First-principles data

## Si(111) with a full monolayer of Cl, one bound to each top Si atom, surface Cl atom (bonded to Si of the adsorbate; 3.0 Å above the adsorbate-free surface's top heavy atom) beside reacted Si2H6 (split into SiH3 (on Si) and ClH3Si (with Cl from the slab, with no bond to the surface)), surface coverage 0.87 nm⁻²
HSE06 ΔSCF on r²SCAN+rVV10 geometries results
remark: its lab check passed, but had no case like this; other products may be lower
core-level Cl 2p3/2 binding energy (from the vacuum level of the adsorbate-free surface, calibrated to one measured line): 205.21 eV

## fluorinated monoclinic HfO2(001) surface with 7.6 bridging F atoms per nm², Cl atom (bonded to Cl) of intact adsorbed Cl2, surface coverage 0.95 nm⁻²
r²SCAN ΔSCF on r²SCAN+rVV10 geometries results
remark: its lab check passed, but had no case like this; one of several forms of this termination; the surface is metastable, as it has a lower form; less sure, as electrons probably drifted into a level that the hole pulls down
core-level Cl 2p3/2 binding energy (from the vacuum level of the adsorbate-free surface, calibrated to one measured line): 205.81 eV